Computed values

- Mo(C₆H₆)₂ adsorbate on a Mo/Si-terminated (110) slab of tetragonal MoSi₂: detailed balance with unit sticking on rev-vdW-DF2 (remark: this method missed its lab check on binding energies) log10 of the desorption rate constant in s⁻¹ (200 °C) 7.2, log10 of the desorption rate constant in s⁻¹ (300 °C) 8.7, log10 of the desorption rate constant in s⁻¹ (400 °C) 9.7
- adsorbed AlCl on θ-CuAl₂(101) with mixed Al/Cu termination: detailed balance with unit sticking on rev-vdW-DF2 (remark: this method missed its lab check on binding energies) log10 of the desorption rate constant in s⁻¹ (200 °C) -3.9, log10 of the desorption rate constant in s⁻¹ (300 °C) -0.6, log10 of the desorption rate constant in s⁻¹ (400 °C) 1.8
- Ni(PF3)4 adsorbed on Ni/Si-terminated NiSi(111): detailed balance with unit sticking on optB88-vdW//rev-vdW-DF2 (remark: the same calculation in rev-vdW-DF2 missed its lab check on binding energies) log10 of the desorption rate constant in s⁻¹ (200 °C) 9.8, log10 of the desorption rate constant in s⁻¹ (300 °C) 11.0, log10 of the desorption rate constant in s⁻¹ (400 °C) 11.8
- CH2CHCHCH2 adsorbed on Rh(100): detailed balance with unit sticking on RPBE//rev-vdW-DF2 (remark: the same calculation in rev-vdW-DF2 missed its lab check on binding energies) log10 of the desorption rate constant in s⁻¹ (200 °C) 3.5, log10 of the desorption rate constant in s⁻¹ (300 °C) 6.0, log10 of the desorption rate constant in s⁻¹ (400 °C) 7.7
- Al(hfac)(CH3)2 adsorbed on Al/Cu-terminated η2-CuAl(001) (axes b < c < a), hfac: hexafluoroacetylacetonate: detailed balance with unit sticking on r²SCAN+rVV10//rev-vdW-DF2 (remark: the same calculation in rev-vdW-DF2 missed its lab check on binding energies) log10 of the desorption rate constant in s⁻¹ (200 °C) -11.9, log10 of the desorption rate constant in s⁻¹ (300 °C) -6.3, log10 of the desorption rate constant in s⁻¹ (400 °C) -2.4
- Al(CH₃CH(CH₂)CH₃)2Cl on Al/Ru-terminated RuAl(110): detailed balance with unit sticking on rev-vdW-DF2 (remark: this method missed its lab check on binding energies) log10 of the desorption rate constant in s⁻¹ (200 °C) -8.0, log10 of the desorption rate constant in s⁻¹ (300 °C) -3.2, log10 of the desorption rate constant in s⁻¹ (400 °C) 0.2
- Al(C2H5)2Cl adsorbed on Al/Ni-terminated NiAl(110): detailed balance with unit sticking on optB88-vdW//rev-vdW-DF2 (remark: the same calculation in rev-vdW-DF2 missed its lab check on binding energies) log10 of the desorption rate constant in s⁻¹ (200 °C) 2.8
- Zr(N(CH3)2)4 adsorbed on Al-terminated D023-ZrAl3(110): detailed balance with unit sticking on rev-vdW-DF2 (remark: this method missed its lab check on binding energies) log10 of the desorption rate constant in s⁻¹ (200 °C) -2.6, log10 of the desorption rate constant in s⁻¹ (300 °C) 1.9, log10 of the desorption rate constant in s⁻¹ (400 °C) 5.0
- CH₃Br on the Sc/Si-terminated ScSi(010) surface (c < a < b setting): detailed balance with unit sticking on rev-vdW-DF2 (remark: this method missed its lab check on binding energies) log10 of the desorption rate constant in s⁻¹ (200 °C) 7.7, log10 of the desorption rate constant in s⁻¹ (300 °C) 8.9, log10 of the desorption rate constant in s⁻¹ (400 °C) 9.7
- Ti(CH3)2Cp2 adsorbed on N/Ti-terminated TiN(100): detailed balance with unit sticking on optB88-vdW//rev-vdW-DF2 (remark: the same calculation in rev-vdW-DF2 missed its lab check on binding energies) log10 of the desorption rate constant in s⁻¹ (200 °C) 6.7, log10 of the desorption rate constant in s⁻¹ (300 °C) 8.4, log10 of the desorption rate constant in s⁻¹ (400 °C) 9.7
- SiHI3 adsorbed on Co/Si-terminated CoSi2(110): detailed balance with unit sticking on rev-vdW-DF2 (remark: this method missed its lab check on binding energies; some starts fell apart, so it may be short-lived) log10 of the desorption rate constant in s⁻¹ (200 °C) 6.4, log10 of the desorption rate constant in s⁻¹ (300 °C) 8.3, log10 of the desorption rate constant in s⁻¹ (400 °C) 9.5
- AlH2Cp adsorbed on Al-terminated Ni2Al3(10-11): detailed balance with unit sticking on optB88-vdW//rev-vdW-DF2 (remark: the same calculation in rev-vdW-DF2 missed its lab check on binding energies; an adsorbate's ring lies on the surface, and has nearly left its metal) log10 of the desorption rate constant in s⁻¹ (200 °C) -5.3, log10 of the desorption rate constant in s⁻¹ (300 °C) -0.8, log10 of the desorption rate constant in s⁻¹ (400 °C) 2.2